{"compound": "reaction Rh(Cp)* → Rh* + (Cp)* on Si-terminated MnP-type RhSi(011) (axes b < a < c)", "method": "rev-vdW-DF2", "remark": "DFT didn't follow the whole path", "Rh-C distance in the transition state (breaking bond) [Å]": 2.13, "magnitude of the transition state's imaginary frequency (rigid slab) [cm-1]": 32, "net Bader charge on the adsorbate in the transition state [e]": -0.78, "zero-point correction to the forward barrier [eV]": -0.05}
{"compound": "conversion of adsorbed Rh(CH3)F5 and adsorbed hydrogen into adsorbed RhF5 and adsorbed CH4 on Rh(111)", "method": "rev-vdW-DF2", "remark": "the saddle is only one stage's, and another may be higher; a much lower path may exist; DFT didn't follow the whole path", "Rh-C distance in the transition state (breaking bond) [Å]": 2.13, "C-H distance in the transition state (forming bond) [Å]": 1.59, "magnitude of the transition state's imaginary frequency (rigid slab) [cm-1]": 829, "net Bader charge on the adsorbate in the transition state [e]": -1.22, "zero-point correction to the forward barrier [eV]": 0.00}
{"compound": "the reaction Rh(CH3C(O)CC(CH3)O)(CO)2* → Rh(CO)2* + CH3C(O)CC(CH3)O* on Al/Rh-terminated RhAl(110)", "method": "rev-vdW-DF2", "Rh-C distance in the transition state (breaking bond) [Å]": 2.31, "magnitude of the transition state's imaginary frequency (rigid slab) [cm-1]": 27, "net Bader charge on the adsorbate in the transition state [e]": -1.90, "zero-point correction to the forward barrier [eV]": 0.00}